Computed values

| Crystal | Space group | Case | Theory | Remark | Result |
|---|---|---|---|---|---|
| NdAs2O4Cl | P4/mmm, tetragonal | - | r²SCAN | - | net magnetization 0.37 μB per atom |
| InGaS3 | Cmc21, orthorhombic | +2.4% (010) biaxial strain | r2SCAN+rVV10 | doubtful | hole eff. mass (directional harmonic avg.) 0.801 m₀ |
| Sc5IrIn4 | P4/mmm, tetragonal | +0.5% (001) biaxial strain | r²SCAN | - | computed band-gap energy 0.00 eV |
| ScTlF6 | R-3 | on the lattice of InTlF6 | ωB97X | - | computed Eg^dir 11.54 eV |